{"compound": "amorphous InGaZnO4 generated with a cooling rate of 3 K/ps", "system": "O atom (bonded to 1 In and 2 Ga; 3.93 Å from the defect) at interstitial H (charge +1; as a hydroxyl; nearest metals Ga at 2.3 Å, In at 2.5 Å, In at 2.8 Å, In at 3.1 Å and Zn at 3.2 Å)", "method": "DFT-r2SCAN", "remark": "not checked against measurements; a learned potential made the glass; without the cell's charged background, about 0.2 eV higher per unit of positive charge; with the core hole its sign may differ", "initial-state O 1s binding-energy shift (relative to its element's mean in the defect-free film) [eV]": -0.47, "initial-state O 1s binding-energy shift (relative to the same atom without the defect) [eV]": 0.11}